bare CoSi2(111), ending in a Si-Co-Si trilayer, surface Co atom (bonded to 7 Si, and to Si of the adsorbate; 0.6 Å below the adsorbate-free surface's top heavy atom) beside intact adsorbed Si(OEt)4, coverage 0.91 per nm² by r2SCAN on r2SCAN+rVV10 geometries => ground-state Bader charge of Co -1.32 e, Bader charge of Co with the core hole (hole charge included) -1.02 e
pristine cobalt (0001) substrate, surface Co atom (bonded to 9 Co, and to S of the adsorbate; 0.1 Å above the adsorbate-free surface's top heavy atom; one of 2 alike) beside the adsorbed product of the step EtSH → SEt* + H* (EtSH dissociates at a bond to H), adsorbate coverage of 1.19 per nm² by r2SCAN on r2SCAN+rVV10 geometries (remark: the product may have lower forms) => ground-state Bader charge of Co 0.08 e, Bader charge of Co with the core hole (hole charge included) -0.03 e, site-resolved Co spin moment in the electronic ground state 1.77 μ_B, local spin moment m_s(Co) with the core hole present 0.49 μ_B